Calculated properties

| Compound | Symmetry | Method | Modulus of rigidity [GPa] | Young's modulus [GPa] |
|---|---|---|---|---|
| CsNb₄O₁₀ | No. 2 | r²SCAN | 21 | 54 |
| HfO₁₂Ra₄TaZr₂ | No. 123 | r²SCAN | 98 | 246 |
| N₂PoZr₂ | No. 164 | r2SCAN+rVV10 | 68 | 174 |
| HfS₂ (hafnium disulfide) | No. 186 | r2SCAN+D4 | 22 | 53 |
| CsO₄RbSc₂ | No. 187 | r2SCAN+rVV10 | 61 | 154 |
| CsF₃V | No. 166 | r2SCAN+U | 21 | 53 |
| AsMnNa | No. 129 | r²SCAN | 28 | 69 |
| Al₂O₅V | No. 63 | r²SCAN | 109 | 279 |